Computed values

With r2SCAN meta-GGA, we obtain for IrLaPt [P-6m2, no. 187] an electric field gradient Vzz at Ir of 8.85 ×10²¹ V/m² and an asymmetry parameter η of the Ir EFG tensor of 0.00.
Calculations on Mg8PtSn2 [Immm, no. 71] with r2SCAN meta-GGA yield an electric field gradient Vzz at Pt of -8.93 ×10²¹ V/m² and an asymmetry parameter η of the Pt EFG tensor of 0.69.
With r2SCAN meta-GGA, we obtain for Ca2S4Zr [Pbam, no. 55] a m*_pol (electron) of 1.6 m_0 and a hole-polaron mass m_pol of 1.7 m_0.
Calculations on Na3CoO2 [P42/mnm] with r2SCAN meta-GGA yield an average Bader volume of Na of 9.8 Å³, an average Bader volume of Co of 33.4 Å³ and an average Bader volume of O of 18.7 Å³.
Calculations on CoMn2S4 [C2/m, no. 12] with r²SCAN with spin–orbit coupling yield an orbital contribution to the Co magnetic moment with spins oriented along [0.06 0 1] of 0.090 Bohr magnetons, an orbital contribution to the Mn magnetic moment with spins oriented along [0.06 0 1] of 0.003 Bohr magnetons and a m_orb(Mn) for M ∥ b of 0.003 Bohr magnetons.
Calculations on Mg2MoO6Sc [P1, no. 1] with r²SCAN+U yield a 1D u_rms(Mg) at 298 K of 0.074 angstrom, a 1D u_rms(Sc) at 298 K of 0.064 angstrom, a 1D u_rms(Mo) at 298 K of 0.056 angstrom and a 1D u_rms(O) at 298 K of 0.074 angstrom.
Calculations on FeLaSi [P4/nmm, no. 129] with r²SCAN with spin–orbit coupling yield a Fe orbital moment for magnetization along [110] of 0.072 Bohr magnetons and a mL(Fe) with spins along the c direction of 0.060 Bohr magnetons.
With r²SCAN with spin–orbit coupling, we obtain for AsMnSe [Pmn2_1, no. 31] a m_orb(Mn) for M ∥ b of 0.021 Bohr magnetons, a m_orb(As) for M ∥ b of 0.010 Bohr magnetons, a mL(Mn) with spins along the c direction of 0.017 Bohr magnetons and a mL(As) with spins along the c direction of 0.006 Bohr magnetons.
With r²SCAN+rVV10, we obtain for AsHg [R-3m, no. 166] an electric field gradient Vzz at Hg of -2.71 ×10²¹ V/m², an asymmetry parameter η of the Hg EFG tensor of 0.01, a Hg quadrupolar coupling magnitude of 25.4 MHz and a highest zero-field quadrupole resonance frequency of the Hg nuclei of 12.7 MHz.
With r²SCAN+rVV10, we obtain for Br2Cl4Cs2Os [I4/mmm, no. 139] an electric field gradient Vzz at Os of 36.0 ×10²¹ V/m² and an asymmetry parameter η of the Os EFG tensor of 0.18.
With r2SCAN meta-GGA, we obtain for AlMn3 [Pmmm, no. 47] a paramagnetic Curie–Weiss temperature of -524 K.
With r²SCAN with spin–orbit coupling, we obtain for CoNiGe2 [Pmc21] a magnetocrystalline anisotropy energy per unit volume of 0.046 MJ/m³ and a magnetic anisotropy energy (MAE) of 0.015 meV per magnetic atom.
Calculations on GeO2 [Ama2, no. 40] (at 300 kelvin) with r2SCAN meta-GGA yield a percent of heat-carrying phonon scattering due to four-phonon processes of 10 and a percentage of κ_lat carried by phonon coherences of 3.
Calculations on FePtCu [P21/m] with r²SCAN with spin–orbit coupling yield an orbital contribution to the Fe magnetic moment with spins oriented along [1 0 −0.44] of 0.061 Bohr magnetons, an orbital contribution to the Pt magnetic moment with spins oriented along [1 0 −0.44] of 0.069 Bohr magnetons, an orbital contribution to the Cu magnetic moment with spins oriented along [1 0 −0.44] of 0.001 Bohr magnetons, a m_orb(Fe) for M ∥ b of 0.068 Bohr magnetons, a m_orb(Pt) for M ∥ b of 0.079 Bohr magnetons and a m_orb(Cu) for M ∥ b of -0.003 Bohr magnetons.
With r2SCAN meta-GGA, we obtain for Ga2PtSc2 [P4/mbm, no. 127] an electric field gradient Vzz at Pt of 23.2 ×10²¹ V/m² and an asymmetry parameter η of the Pt EFG tensor of 0.00.
With r²SCAN+U, we obtain for FeNa4O6Pt [C2, no. 5] a 1D u_rms(Na) at 0 K of 0.060 angstrom, a 1D u_rms(Fe) at 0 K of 0.040 angstrom, a 1D u_rms(Pt) at 0 K of 0.026 angstrom and a 1D u_rms(O) at 0 K of 0.055 angstrom.
Calculations on Rb2MnH5 [P4/mmm] (at 300 K) with r2SCAN meta-GGA yield a κph ∥ a of 2.3 W/(m K), a lattice thermal conductivity κl in the b direction of 2.3 W/(m K) and a κL,c of 2.9 W/(m K).
Calculations on p-type transport in 6H-SZn [P6_3mc, no. 186] with r²SCAN with spin–orbit coupling yield an absolute Seebeck coefficient S(T = 600 K) at doping level N = 1e+21 cm⁻³ of 114 μV/K.
Calculations on a Sc contact on CdZnTe2(001) with r2SCAN meta-GGA yield an interface energy E_int of -1.36 J m-2.
With r²SCAN+U, we obtain for BiFe2InO6 [R3, no. 146] a 1D u_rms(Bi) at 0 K of 0.031 angstrom, a 1D u_rms(Fe) at 0 K of 0.039 angstrom, a 1D u_rms(In) at 0 K of 0.033 angstrom and a 1D u_rms(O) at 0 K of 0.056 angstrom.
Calculations on Ti3MnPd12 [P4/mmm] with r²SCAN with spin–orbit coupling yield a mL(Mn) with spins along the c direction of 0.013 Bohr magnetons and an orbital moment of Mn for a-axis magnetisation of 0.013 Bohr magnetons.
Calculations on Cu5Ni2Pt [I4/mmm, no. 139] with r²SCAN with spin–orbit coupling yield a magnetocrystalline anisotropy energy per unit volume of -0.017 MJ/m³ and a magnetic anisotropy energy (MAE) of -0.0050 meV per magnetic atom.
With r2SCAN meta-GGA, we obtain for FeRh3Sc4 [I4/mmm, no. 139] a density of states at the Fermi energy of 0.30 per eV per atom.
Calculations on O_F in F3OV [P2_1/c, no. 14] (Wyckoff position 4e at (0.15, 0.64, 0.05), chemical potentials fixed by the host's decomposition products) with r²SCAN+rVV10 with HSE06 band edges yield an energy of formation for net charge +1 with the electron chemical potential at the VBM of -0.17 eV.